1. Ba3MgSi2O8 (space group P-3): DFT-r2SCAN bulk modulus 101 GPa
2. Y2ScPd9 (space group P4/mmm): DFT-r2SCAN bulk modulus 144 GPa